Simulation summary

[r2SCAN+U, at 300 K with vibrations] Mn7O8 (space group #225): r2SCAN+U volume at 300 K including vibrational effects = 11.48 A^3/atom
[r2SCAN+U, at 300 K with vibrations] MgNiO2 (space group #166): r2SCAN+U volume at 300 K including vibrational effects = 9.35 A^3/atom